DFT results

We ran HSE06 on r2SCAN+rVV10 geometries on beryllium-doped ZrO2 in the polar Pca2_1 phase, Be on 3.12% of cation sites with compensating V_O on 1.56% of O sites (clamped to the polar phase's (111) plane at -2% biaxial strain, in its own lowest orientation, one quasi-random Zr31BeO63 cell) (remark: not checked against measurements) and found that its HOMO energy relative to the polar Pca2_1 film, anion-aligned is 0.00 eV and its conduction band edge relative to that of the polar Pca21 film, with levels aligned at the anions is 0.00 eV.
When a 4-atom Co cluster on α-cristobalite SiO2(101) with 4.9 Cl per nm² (lowest form found, unreacted with the surface) is calculated with HSE06+D3(BJ)//r2SCAN+rVV10 (remark: the same calculation in r2SCAN+rVV10 missed its lab check; an atom lies within the surface; may include a change of the surface itself; includes the cost of raising sunken adatoms to the surface; a lower flat form between the capping groups may have been missed; a much lower form may have been missed; rests on an intact structure that is metastable against reacting with the surface; the flat form may be barely stable, or a saddle), the energy gain per atom on clustering of isolated adatoms (positive if clustering is favorable) is 1.23 eV.
We ran RPBE//rev-vdW-DF2 on the reaction SiH3CH3* → SiH2CH3* + H* on Si-terminated TaSi2(10-12) precovered with 7.9 Br per nm² (1.53 nm² cell) (remark: not checked against measurements; the surface itself rearranges; an adsorbed state may be short-lived; the layer rearranges into a higher form than its reference, and a lower one may exist; the layer has a lower arrangement that the search missed; may include a further rebuilding of the surface) and found that its reaction energy with each species adsorbed separately is 1.04 eV.
We ran RPBE//rev-vdW-DF2 on the dissociation of adsorbed CH3C(CH3)OH into adsorbed CH3C(CH2)OH and H on W(110) (remark: not checked against measurements) and found that its reaction energy with each species adsorbed separately is -0.82 eV.
We ran r2SCAN+rVV10 with HSE06 band edges + a hydrogenic model with r2SCAN's band mass on the Si_i defect in α-OSn (P4/nmm, no. 129) (remark: an unsure finite-size correction; a lower state may be missing; this method missed its lab check) and found that its transition level ε(+1/+2) measured from the VBM is 0.23 eV, its transition level ε(+1/+2) measured down from the CBM is 0.04 eV, its transition level ε(0/+1) measured from the VBM is 0.26 eV and its transition level ε(0/+1) measured down from the CBM is 0.01 eV.
We ran DD-r2SCAN on the (P_Si + O_i) complex in β-N4Si3 (P63/m, no. 176) (net spin 1 μB at charge -2 and 0 μB at charge -3, in a metastable form at charge -2) (remark: it has rearranged away from the named sites; one charge is never the lowest (negative U); such values missed their lab check) and found that its emission bandwidth at 0 K for electron capture by a center of charge -2 is 0.75 eV and its luminescence band width at 0 K for capture of a hole by the defect with charge -3 is 0.61 eV.
We ran r2SCAN with a full core hole on an O atom (neighbours Ga at 1.90 Å (which has 5 O), In at 2.13 Å (5 O), In at 2.23 Å (6 O), In at 2.52 Å (7 O)) in amorphous In-Ga-O with In:Ga = 2:1 (defect-free, quenched sample 7, 1 eV broadening, energy scale calibrated to ZnO's measured peak) (remark: not checked against measurements; a learned potential made the glass) and found that its O K-edge XAS peak cross-section (1st of 3 peaks) is 1.03 Mb, its X-ray absorption cross-section σ at the 2nd of 3 O K-edge peaks is 0.74 Mb and its maximum cross-section of the 3rd of 3 peaks in the O K-edge absorption spectrum is 0.43 Mb.
When diamond (space group Fd-3m) doped with 1.56 at.% substitutional thallium on carbon sites (2.8×10²¹ atoms/cm³) (periodic array of neutral dopants, at the undoped r2SCAN lattice, no spin-orbit coupling) is calculated with TASK on r2SCAN geometries (remark: not checked against measurements; one dopant per cell can't show mixed charge states), the host-band free-carrier density normalised to the dopant density is 0.00.
We ran r²SCAN on O at a vacancy of Os near Os on Al's site in Al3Os2 (I4/mmm, no. 139) (replacing one 2a Al atom) (remark: it's magnetic in only some functionals) and found that its relaxation volume V_rel calculated with a supercell of 245 lattice sites is 1.9 Å³, its separation between the defect atom and its nearest Al neighbour is 1.78 Å and its net atomic charge of the O defect atom from Bader analysis is -1.91 e.
We ran RPBE//r2SCAN+rVV10 on the etch step *PdBr + *Br → PdBr2(g) (the Pd is an adatom, and takes Br from the terrace) on Pd(111) bearing 1.0 terrace Br per nm² (1.05 nm² cell) (remark: not checked against measurements; another form of the site takes a further ligand with no barrier; its electronic state is in doubt; the open-shell product is less sure) and found that its reaction energy to the separated products is 2.29 eV.
We ran DD-PBE0 on HSE06 geometries on the (La_Zr + V_O) complex in zircon (O4SiZr) (charge 0, spin 1/2, about Cs symmetry, nucleus: O with 1 Si at 1.63 Å and 2 Zr at 2.13 to 2.34 Å, 3.3 Å from the atom with the most spin, mean of 2 alike) (remark: this charge is never the stable one; the sign means little, as η is near 1) and found that its nuclear quadrupole coupling constant of ¹⁷O is -2.96 MHz.
We ran DD-r2SCAN on Si on Hf's site next to Ta on Hf's site in monoclinic HfO2 (P21/c) (in its lowest form at each charge) (remark: its two charges lie on unlike sites or axes; not checked against measurements) and found that its transition level ε(0/+1) measured from the VBM is 5.16 eV, its rate of change with pressure of ET − EV for the (+1/0) level is 33 meV/GPa and its d[EC − ε(+1/0)]/dP is -25 meV/GPa.
When an O atom (bonded to 2 In and 2 Zn at 1.93 to 2.29 Å) (the lower in coupling of 2 such) in amorphous In-Ga-Zn oxide (In:Ga:Zn = 3:2:1) (defect-free, quenched sample 7) is calculated with r2SCAN with semicore states (remark: such values missed their lab check; a learned potential made the glass; the sign means little, as η is near 1), the C_Q(¹⁷O) is -2.45 MHz.
We ran r2SCAN-D4//ωB97X-D3(BJ) on gaseous Co(CH3NC(CH2)NCH3)(Me-amd) (Me-amd: N,N'-dimethylacetamidinate) (remark: the singlet is spin-contaminated, so the true gap may be twice this; a ground state's spin is unsure) and found that its energy of the singlet relative to the quintet is -24.2 kJ/mol.
When the reaction Hf-O + CH3OH → Hf-OCH3 + H-O of one molecule with one Hf-O bond in amorphous HfSiO4 (at one 1.87 Å bond picked for a low product, with the attacked Hf bonded to 6 O, and the leaving O to 2 Hf at an angle of 149° to the bond) is calculated with PBE0-D3(BJ) on r2SCAN+rVV10 geometries (remark: barely checked against measurements; a learned potential made the glass; other bonds change too; probably about 0.2 eV too low, to judge by coupled cluster on molecules; the search is unsure in glasses with a metal; the attacked bond doesn't fully break), the TS energy (relative to the isolated molecule and bare glass) is 0.03 eV and the ΔE‡ relative to the molecule's lowest minimum beside the bond is 0.38 eV.
We ran r2SCAN on r2SCAN+rVV10 geometries on a surface Ru atom (bonded to H and 9 Ru, and to Ru of the adsorbate; level with the adsorbate-free surface's top heavy atom) beside reacted Ru(EtCp)2 (rearranged) on clean (0001) surface of ruthenium (coverage 0.99 per nm²) (remark: other products may be lower) and found that its atoms-in-molecules (AIM) charge on Ru in the ground state is 0.04 e and its q_Bader(Ru) with the core hole (hole charge included) is -0.26 e.
When an O atom (bonded to 1 Ga and 2 Zn; 2.99 Å from the defect) at an O vacancy with one H 2.2 Å away (charge -1; as H on metal; the missing O was bonded to 2 Ga and 1 Zn; the metals nearest to the vacant site are Ga at 1.6 Å, Zn at 1.7 Å, Ga at 2.7 Å, Zn at 3.1 Å and Zn at 3.2 Å) in amorphous In-Ga-Zn-O (In:Ga:Zn = 1:1:2) is calculated with r²SCAN (remark: not checked against measurements; a learned potential made the glass; metals trap two of the electrons, and in HSE06 such forms are almost never as stable as charge +1; includes a lasting rearrangement of the glass; without the cell's charged background, about 0.2 eV higher per unit of positive charge; with the core hole its sign may differ), the initial-state oxygen 1s core-electron binding energy minus its mean value in the film without defects is -0.29 eV and the initial-state chemical shift of the O 1s XPS binding energy from the same atom's defect-free value is -0.02 eV.
We ran LAK on r2SCAN geometries on a Zn atom (bonded to 4 O; 3.91 Å from the defect) at interstitial H (charge -1; as H on metal; nearest metals Ga at 1.6 Å, Ga at 2.0 Å, Ga at 2.5 Å, Ga at 3.1 Å and Zn at 3.4 Å) in amorphous Ga-Zn-O with Ga:Zn = 2:1 (remark: such values missed their lab check; a learned potential made the glass; usually not the lowest form at this charge) and found that its ⁶⁷Zn quadrupole coupling C_Q (eQV_zz/h) is 18.6 MHz.
When an O atom (of a hydroxyl; neighbours Ga at 1.92 Å (which has 4 O), Zn at 2.05 Å (4 O), Zn at 2.16 Å (4 O); H at 1.005 Å; 1.01 Å from the defect) at an O vacancy holding two H (charge +2; as one H on metal and a hydroxyl; the missing O was bonded to 4 Zn; nearest metals Zn at 1.8 Å, Zn at 2.1 Å, Zn at 2.7 Å, Zn at 2.9 Å and Ga at 3.5 Å) in amorphous In-Ga-Zn oxide (In:Ga:Zn = 1:3:6) is calculated with r²SCAN (remark: such values missed their lab check; a learned potential made the glass), the C_Q(¹⁷O) is -4.36 MHz and the asymmetry parameter η of the electric field gradient tensor is 0.18.
When the reaction CH3N(C)CHCHO* → CH3N(C)CHCO* + H* on Co(0001) is calculated with rev-vdW-DF2 (remark: this method missed its lab check), the energy barrier for the surface reaction from the adsorbed initial state is 0.58 eV.
When a Ga atom (bonded to 4 O; 3.36 Å from the defect) at an O vacancy (charge +2; the missing O was bonded to 2 Ga; nearest metals Ga at 2.7 Å, Ga at 2.7 Å, Ga at 2.9 Å, Ga at 2.9 Å and Ga at 3.4 Å) in amorphous In-Ga-O with In:Ga = 1:5 is calculated with r²SCAN (remark: such values missed their lab check; a learned potential made the glass; includes a lasting rearrangement of the glass; the sign means little, as η is near 1), the ⁷¹Ga quadrupole coupling C_Q (eQV_zz/h) is 16.7 MHz and the asymmetry parameter η of the electric field gradient tensor is 0.99.
When Zr on Ga's site in zinc-blende GaAs (F-43m) (net spin 0 μB at charge +1 and 1 μB at charge 0) is calculated with DD-r2SCAN, the transition level ε(0/+1) measured from the VBM is 1.04 eV and the transition level ε(0/+1) measured down from the CBM is 0.31 eV.
When the reaction Si-H + H2S → Si-SH + H2 of one molecule with one Si-H bond in hydrogenated amorphous silicon, with 10% H (modelled as H12Si108) (at one 1.49 Å bond picked as typical, with the attacked Si bonded to 2 H and 2 Si, and the leaving H to 1 Si) is calculated with r2SCAN on r2SCAN+rVV10 geometries (remark: the same calculation in r2SCAN+rVV10 missed its lab check on reaction energies; a learned potential made the glass; some cells of the glass have a lower form), the overall reaction energy from the separated molecule and glass to the reacted glass and gaseous by-product (negative if exothermic) is -0.28 eV.
We ran HISS on the Fe_i defect in alpha-GaN (net spin 4 μB at charge +2 and 3 μB at charge +1) (remark: such barriers missed their lab check, and real ones can be far lower) and found that its classical electron capture barrier at charge +2 from the configuration coordinate diagram is 0.52 eV, its Marcus barrier for electron capture in charge state +2 is 0.50 eV and its Marcus-theory energy barrier to hole capture, initial charge +1 is 0.71 eV.